DFT results

When an O atom (bonded to 4 In; 2.63 Å from the defect) at an O vacancy (charge 0; the missing O was bonded to 2 In and 1 Ga; nearest metals In at 1.5 Å, In at 1.6 Å, Ga at 2.9 Å, Ga at 3.1 Å and In at 3.4 Å) in amorphous phase of In-Ga-Zn-O with 3:1:2 cation stoichiometry is calculated with r2SCAN (remark: such values missed their lab check; a learned potential made the glass; it may ionize in a larger cell; includes a lasting rearrangement of the glass), the NQCC C_Q for ¹⁷O is -2.18 MHz and the η (EFG) is 0.81.
When a phosphorus dopant on a silicon site in sinoite (disilicon dinitride oxide) (charge 0, spin 1/2, about C1 symmetry, nucleus: Si with 1 O at 1.65 Å and 3 N at 1.72 to 1.73 Å, 3.02 Å from the atom with the most spin) is calculated with HSE06 (remark: this charge is never the stable one), the Voronoi atomic spin population ρ is 0.005 electrons, the s-projected spin magnetization within the atom's PAW sphere is -0.001 electrons, the l = 1 component of the spin population in the atom's PAW sphere is 0.001 electrons and the N_d↑ − N_d↓ in the atom's PAW sphere is 0.002 electrons.
When the reaction cyclo[CH(SiH3)CHCHCHCH]* → (Cp)* + SiH3* on Sc/Si-terminated ScSi(010) (axes c < a < b) is calculated with harmonic transition-state theory on optB88-vdW//rev-vdW-DF2 (remark: the same calculation in rev-vdW-DF2 missed its lab check on barriers), the base-10 logarithm of the per-site reverse rate constant in s⁻¹ at 300 °C and unit coverages is 1.2 and the log10 of the reaction probability per incident gas molecule at 300 °C is 0.0.
We ran r2SCAN+rVV10//rev-vdW-DF2 on AlBr₂Cl surface species on an Al₃Ta(110) slab with aluminum termination (remark: the same calculation in rev-vdW-DF2 missed its lab check on binding energies) and found that its harmonic-oscillator adsorption free energy at 10 Pa, 200 °C is -1.17 eV, its harmonic-oscillator adsorption free energy at 10 Pa, 300 °C is -0.91 eV and its harmonic-oscillator adsorption free energy at 10 Pa, 400 °C is -0.64 eV.
When an In atom (bonded to 5 O at 2.06 to 2.22 Å) in amorphous In-Ga-O with In:Ga = 3:1 (melt-quench model no. 3, without defects) is calculated with HSE06 on r2SCAN geometries (remark: such values missed their lab check, which had only other elements; a learned potential made the glass), the ¹¹⁵In NMR quadrupolar coupling parameter C_Q is 196 MHz.
We ran r2SCAN+rVV10 on rutile TiO₂ with 2 Ti replaced by Al and 1 oxygen vacancy in a supercell of 16 formula units (most energetically favorable configuration examined, (101) film with -1% biaxial misfit strain, symmetry P1) (remark: not checked against measurements; the rutile cell can't hold a distortion that may lower it; for one orientation of the dopants) and found that its Ti-site ECoN is 5.6, its maximum displacement d_max of Ti from its ideal site is 0.40 Å and its maximum displacement d_max of O from its ideal site is 0.19 Å.
We ran HSE06 on K on C's site in 4H-SiC [P63mc] (on the 2b site with 4 Si neighbours at a mean 1.88 Å) (remark: a charge may not be stable; the host's gap may be too narrow) and found that its (0/+) level relative to the valence band maximum is 2.24 eV, its donor ionization energy (0/+) is 0.90 eV, its acceptor ionization energy (-/0) is 2.44 eV and its (-/0) level's depth below the conduction band minimum is 0.70 eV.
When a two-atom system of uncharged B and Co in free space (lowest state found, head-on (180° c.m. scattering), c.m. energies) is calculated with scalar-relativistic r2SCAN (remark: not checked against measurements; r2SCAN's free Co atom has a configuration that isn't the lowest in CCSD(T)), the classical turning point at 1 eV is 1.234 Å, the classical turning point at 3 eV is 1.170 Å, the classical turning point at 10 eV is 1.035 Å, the classical turning point at 30 eV is 0.868 Å and the classical turning point at 100 eV is 0.674 Å.
We ran PBEsol on the MnP-type NiSi(010) / H (7 atoms/nm²) / MnP-type NiSi(010) stack (stack order bottom → top, close-packed rows ∥) (remark: the same calculation in r2SCAN missed its lab check; an idealized interface; the parted faces rebuild; a lower structure may exist) and found that its lowest work of separation over all cuts is 3.21 J/m^2.
We ran ωB97M-V/SMD//B3LYP-D4 with no outer waters on the aqueous equilibrium [WO3(OH)]⁻ + C2H4O2 + H2O ⇌ [WO2(C2H3O2)(OH)2(H2O)]⁻ (ligand, in any protonation state: acetate) (remark: not checked against measurements, and ωB97M-V/SMD's mean absolute error on binding constants is 8.1 log units) and found that its logarithm of the equilibrium constant (log_10 K) at 25 °C is -0.8 and its standard Gibbs free energy change for the reaction at 25 °C is 4.4 kJ mol⁻¹.
We ran ωB97X-D3(BJ) on gaseous In(NH2) (name: amidoindium) and found that its In partial atomic charge (Hirshfeld) is 0.30 e and its stockholder (Hirshfeld) charge on the amido ligand is -0.30 e.
We ran r2SCAN on O segregant at the Σ11 (113)[11̄0] STGB in fcc Rh (one Rh atom replaced by solute per 0.84 nm² of GB, 0.7 Å from the boundary plane) (remark: this method missed its lab check) and found that its E_seg vs. interstitial solute in bulk Rh (E_seg < 0: segregation favored) is -0.12 eV.
When an O atom (neighbours In at 2.07 Å (which has 5 O), In at 2.12 Å (6 O), In at 2.15 Å (6 O)) in amorphous phase of In-Ga-Zn-O with 2:1:1 cation stoichiometry (pristine, quenched model 1, 1 eV broadening, energies calibrated against the measured ZnO peak) is calculated with r2SCAN with half a core hole (remark: such values missed their lab check; a learned potential made the glass), the position of the 5th of 5 absorption peaks at the O K edge is 545.6 eV.
When the gas-phase ion-pair formation e⁻ + GaCl3(thf) → GaCl2(thf)⁺ + Cl⁻ + e⁻ (thf: tetrahydrofuran) is calculated with ωB97M-V//ωB97X-D3(BJ) (remark: not checked against measurements), the thermodynamic threshold energy at 0 K is 7.21 eV.
When an O atom (in a molecule with no bond to the surface; bonded to H and C; donating an H bond to O) of intact adsorbed EtCOOH on amorphous SiO₂ surface at a coverage of 4.1 OH per nm² (surface concentration Γ = 0.69 nm⁻²) is calculated with PBEsol ΔSCF on r2SCAN+rVV10 geometries (remark: its lab check passed, but had no case like this; one small patch, and a learned potential made the glass; the surface is metastable, as it has a lower form), the O 1s core-electron binding energy (CEBE) from the adsorbate-free substrate's vacuum level on a scale anchored to one measured line is 539.13 eV and the E_B(O 1s) − E_B(substrate O 1s) is 0.96 eV.
When an In atom (bonded to 5 O; 3.80 Å from the defect) at an O vacancy (charge 0; the missing O was bonded to 1 In and 3 Zn; nearest metals In at 1.5 Å, Zn at 1.7 Å, Zn at 2.4 Å, Zn at 2.4 Å and In at 3.4 Å) in amorphous In-Zn-O with In:Zn = 1:1 is calculated with r2SCAN (remark: not checked against measurements; a learned potential made the glass; with the core hole its sign may differ), the initial-state ΔBE(In 1s) vs. the In mean in the defect-free film is -0.15 eV and the In 1s binding energy shift in the initial-state approximation, relative to the same atom without the defect is 0.04 eV.